## monoclinic Y₄AsPSe₂ (P2/m), neutral Se antisite on the As site, 32-site supercell
DFT-PBEsol results
DOS within ~0.4 eV of E_F: 0.328 states/eV per atom

## hexagonal HfZrNbN₃ (P-6m2), Hf-site Ti, substitution level 1/8
r2SCAN+SOC results
DOS within ~0.4 eV of E_F: 0.238 states/eV per atom

## trigonal RuPdPtO₆ (P312)
r2SCAN+rVV10 results
DOS within ~0.4 eV of E_F: 0.331 states/eV per atom
degree of spin polarisation around E_F: -94.28 %
highest spin moment of any atom: 1.248 μB
enthalpy of mixing ΔH_mix from the P-31m end members RuPd₂O₆ and RuPt₂O₆: -2.858 meV per atom

## orthorhombic Nb₂VRu₆Zn₃ (Immm)
HSE03 results
DOS within ~0.4 eV of E_F: 0.670 states/eV per atom
enthalpy of mixing ΔH_mix from the Fm-3m end members NbRu₂Zn and VRu₂Zn: 3.343 meV per atom

## CaPdRuGe2 (I-4m2), Pt substituting for Pd, 1 in 5
hybrid DFT (HSE06) results
DOS within ~0.4 eV of E_F: 0.263 states/eV per atom

## rhombohedral Al₄Zr₂C₅ (R-3m), Al-site Fe (site 2 of 2), substitution level 1/12
DFT (LDA) results
DOS within ~0.4 eV of E_F: 0.182 states/eV per atom

## tetragonal ZrRh₆Ga (P4/mmm)
DFT (r2SCAN) results
DOS within ~0.4 eV of E_F: 0.819 states/eV per atom

## tetragonal TaIr₂Cu (I4/mmm), neutral missing Cu atom, 32-site supercell
r2SCAN+rVV10 results
DOS within ~0.4 eV of E_F: 0.554 states/eV per atom

## Pd2Si (P31m), Sb substituting for Si (site 2 of 2), 1 in 9
r2SCAN+SOC results
DOS within ~0.4 eV of E_F: 0.183 states/eV per atom

## triclinic Hf₂Zr₆CN₇ (P-1), Zr-site Ti (site 3 of 3), substitution level 1/12
DFT (r2SCAN) results
DOS within ~0.4 eV of E_F: 0.315 states/eV per atom

## monoclinic La₆PSb₅ (C2/m), La-site Ca (site 2 of 2), substitution level 1/18
AM05 results
remark: doubtful
DOS within ~0.4 eV of E_F: 0.336 states/eV per atom

## Sc6Au5Ga (Cmmm)
DFT (r2SCAN) results
DOS within ~0.4 eV of E_F: 0.630 states/eV per atom